First-principles data

With r2SCAN+DMFT at 600 K with no U on the anions, paramagnetic, from the conductivity under 0.5 eV, we obtain for samarium titanium nitride (SmTiN₂) [Pmmn] (double counting: following, bands: r2scan, kelvin: 600, wavelength: 5000) a plasma energy of the conductivity under 0.5 eV by DMFT of 3.92 eV.

Calculations on GaFe₄GeTe₃ [P3̄m1] (double counting: fixed, bands: r2scan, kelvin: 600, wavelength: 5000) with r2SCAN+DMFT at 600 K with no U on the anions and a fixed double counting, paramagnetic, from the conductivity under 0.5 eV yield a plasma energy of the conductivity under 0.5 eV by DMFT of 2.27 eV.

With r2SCAN+DMFT at 600 K with no U on the anions, paramagnetic, from the conductivity under 0.5 eV, we obtain for VWO4 [Cmmm] (double counting: following, bands: r2scan, kelvin: 600, wavelength: 633) (remark: as a metal, which may be false) a plasma energy of the conductivity under 0.5 eV by DMFT of 0.85 eV.

With r2SCAN+DMFT at 600 K with no U on the anions, paramagnetic, from the conductivity under 0.5 eV, we obtain for titanium niobium oxide (TiNbO₄) [I4̄m2] (double counting: following, bands: r2scan, kelvin: 600, wavelength: 633) a plasma energy of the conductivity under 0.5 eV by DMFT of 2.45 eV.

With r2SCAN+DMFT at 600 K with no U on the anions and a fixed double counting, paramagnetic, from the conductivity under 0.5 eV, we obtain for FeMnNS [Pna2₁] (double counting: fixed, bands: r2scan, kelvin: 600, wavelength: 5000) (remark: as a metal, which may be false) a plasma energy of the conductivity under 0.5 eV by DMFT of 3.64 eV.

Calculations on cerium titanium nitride (CeTiN₂) [R3̄m] with r2SCAN+DMFT at 600 K with no U on the anions and no 4f levels on trivalent Ce, paramagnetic, from the conductivity under 0.5 eV yield a plasma energy of the conductivity under 0.5 eV by DMFT of 5.48 eV.

With r2SCAN+DMFT at 600 K with no U on the anions and a fixed double counting, paramagnetic, from the conductivity under 0.5 eV, we obtain for strontium cobalt nitride (SrCoN) [Cmcm] (double counting: fixed, bands: r2scan, kelvin: 600, wavelength: 5000) a plasma energy of the conductivity under 0.5 eV by DMFT of 2.12 eV.

Calculations on CrFe2B12 [Pnnm] (double counting: fixed, bands: r2scan, kelvin: 600, wavelength: 5000) with r2SCAN+DMFT at 600 K with a fixed double counting, paramagnetic, from the conductivity under 0.5 eV yield a plasma energy of the conductivity under 0.5 eV by DMFT of 2.94 eV.

Calculations on lithium barium iron arsenide (Li₂Ba₃Fe₄As₆) [Immm] with r2SCAN+DMFT at 600 K with no U on the anions and a fixed double counting, paramagnetic, from the conductivity under 0.5 eV (remark: as a metal, which may be false) yield a plasma energy of the conductivity under 0.5 eV by DMFT of 2.77 eV.

Calculations on Ba3LaTi4O12 [Im-3m] (double counting: following, bands: r2scan, kelvin: 600, wavelength: 5000) with r2SCAN+DMFT at 600 K with no U on the anions, paramagnetic, from the conductivity under 0.5 eV yield a plasma energy of the conductivity under 0.5 eV by DMFT of 2.20 eV.

With PBEsol+DMFT at 600 K with no U on the anions, paramagnetic, from the conductivity under 0.5 eV, we obtain for praseodymium iron aluminum nitride (Pr₂FeAlN₄) [P2₁/m] (double counting: following, bands: pbesol, kelvin: 600, wavelength: 633) (remark: as a metal, which may be false) a plasma energy of the conductivity under 0.5 eV by DMFT of 0.79 eV.

Calculations on calcium titanium nitride (Ca₂Ti₃N₅) [R3̄m] (double counting: following, bands: r2scan, kelvin: 600, wavelength: 5000) with r2SCAN+DMFT at 600 K with no U on the anions, paramagnetic, from the conductivity under 0.5 eV yield a plasma energy of the conductivity under 0.5 eV by DMFT of 2.73 eV.